Simulation summary

r2SCAN gives intermetallic Ti₅Ru₃ (P4/mmm) an average DOS within approximately ±0.2 eV of the Fermi level of 0.678 states/eV per atom, a Hill shear modulus of 97.48 GPa, a Young's modulus (Voigt–Reuss–Hill average) of 249.3 GPa, a stiffness matrix element C11 of 379.4 GPa, a stiffness matrix element C12 of 95.19 GPa and a stiffness matrix element C13 of 108.2 GPa. SevenNet-l3i5 (machine-learned potential) gives indium gallium antimonide (In₃Ga₂Sb₅) (I-4m2) a bulk modulus B0 of 33 GPa. r2SCAN predicts that cesium lanthanum lead oxide (CsLaPb₂O₆) (P4/mmm) has an average volume per atom of 16 A^3/atom. MS-PBEl predicts that intermetallic Zr₆RuRh (I4/mmm) has an E_form of -0.4 eV/atom. HSE12s predicts that intermetallic PdAl₂ (Fm-3m) (-0.5% equibiaxial strain in (110)) has a calculated band gap of 0.0 eV. HSE06+D3(BJ) gives C₄H₄GaI₃N₂ (P-1) (remark: doubtful) a mh* (harmonic average over directions) of 1.980 m₀. HSE06+D3(BJ) gives W4S6TeSe (Pm) a calculated direct gap Eg,dir of 1.577 eV. WC predicts that intermetallic PtCu₅In₄ (P3m1) (remark: doubtful: it includes the strain energy of another functional's geometry) has an E_form of 0.2 eV/atom. r2SCAN+D4 gives CdI2-type SiS₂ an E_form of -0.7 eV/atom. Measurements on SiS2 (Ibam) find a formation enthalpy of -250.6 kJ/mol (298 K). HSE06 predicts that SrCaCo4As4 (I422) (remark: doubtful: it includes the strain energy of another functional's geometry) has an E_form of -0.1 eV/atom. LAK gives intermetallic NbW₇ (P4/mmm) an average DOS within approximately ±0.2 eV of the Fermi level of 0.312 states/eV per atom. r2SCAN gives Mn7Ge (Fm-3m) an average volume per atom of 15 A^3/atom. HSE06 predicts that Mg6MnO8 (Fm-3m) (+0.5% uniaxial strain along [001]) has a maximum atom-resolved spin moment of 2.980 Bohr magnetons. r2SCAN predicts that Li2PbF6 (P321) has an average volume per atom of 12 A^3/atom. vdW-DF3-opt2 gives zirconium niobium nitride (Zr₄NbN₄) (I4/m) (remark: doubtful: it includes the strain energy of another functional's geometry) an E_form of -1.7 eV/atom. r2SCAN gives intermetallic Ce₂PdPt₅Al₄ (Cmmm) a near-EF spin polarization of 51.17 % and a maximum atom-resolved spin moment of 1.029 Bohr magnetons. r2SCAN predicts that Al₃In₃P₄As₂ (P3m1) (+1% equibiaxial strain in (0001)) (remark: doubtful) has an effective mass of electrons of 0.12 m₀. r2SCAN+D3(BJ) gives C6H11NO2 (P-1) (+1.5% uniaxial strain along [010]) a longest O–neighbour distance in the first coordination sphere of 1.267 Å. r2SCAN gives In2TiF6 (P-3m1) an E_form of -2.9 eV/atom. PBEsol+SOC predicts that Cd₂CoC₁₀N₄O₈H₁₄Cl₄ (P-1) has a calculated band gap of 0.5 eV. r2SCAN gives intermetallic Nb₆AlGa (Amm2) a volumetric mass density of 7.855 g/cc, an average nearest-neighbour interatomic distance of 2.775 Å, a lattice parameter a of 4.697 Å, a b of 6.171 Å, a lattice constant c of 9.543 Å and an average nearest-neighbor distance at the 14-coordinate Nb site of 3.017 Å. PBE0 predicts that dimorphite (As₄S₃) (under 2 GPa) has a calculated band gap of 3.1 eV. SevenNet-0 (machine-learned potential) gives intermetallic NbCu₇ (Fm-3m) (+0.8% equibiaxial strain in (001)) an average volume per atom of 13 A^3/atom. HSE06+D3 predicts that C₄Br₂F₆Te (C2/c) (under 6 GPa) has a calculated band gap of 3.2 eV. r2SCAN gives sodium lanthanum titanium oxide (NaLaTi₂O₆) (P4/mmm) a calculated band gap of 2.4 eV. r2SCAN predicts that vanadium chromium germanide (V₆CrGe) (Pm-3) (-2.4% [001] uniaxial strain) has a volumetric mass density of 6.920 g/cc, an average nearest-neighbour interatomic distance of 2.352 Å, a shortest bond length from V to its first coordination sphere of 2.222 Å, a longest V–neighbour distance in the first coordination sphere of 2.891 Å and an average strain perpendicular to the loading direction of 0.716 %. WC predicts that intermetallic Ba₂PtAl (R3m) (remark: doubtful: it includes the strain energy of another functional's geometry) has an E_form of -0.6 eV/atom. PBEsol predicts that KNaMnCl6 (P312) has a Hill shear modulus of 4.52 GPa, a Young's modulus (Voigt–Reuss–Hill average) of 12.11 GPa, a stiffness matrix element C11 of 23.12 GPa, a stiffness matrix element C12 of 14.54 GPa, a stiffness matrix element C13 of 8.80 GPa and a stiffness matrix element C33 of 12.65 GPa. MACE-MPA-0 (machine-learned potential) gives Co2Pt2Cu3 (C2/m) a Hill shear modulus of 66.33 GPa, a Young's modulus (Voigt–Reuss–Hill average) of 176.7 GPa, a ν (Hill average) of 0.332, a longitudinal sound speed in the polycrystalline material of 4.553 km s⁻¹, a speed of sound (shear waves, polycrystal) of 2.283 km s⁻¹ and an elastic-constant Debye temperature TD of 324.0 K. PBEsol predicts that lithium nickel hydride (Li₃NiH₆) (C2/m) (in the unit cell of Li₃RhH₆) has an average DOS within approximately ±0.2 eV of the Fermi level of 0.254 states/eV per atom. PET-MAD-S 1.6+D3(BJ) (machine-learned potential) gives CH₃N₃O₂S (P-1) (under 1.5 GPa) (remark: without LO-TO splitting) an ω_max(Γ) of 3194 1/cm. MS-PBEl predicts that intermetallic HfCdGa₂ (P4/mmm) has an average volume per atom of 18 A^3/atom.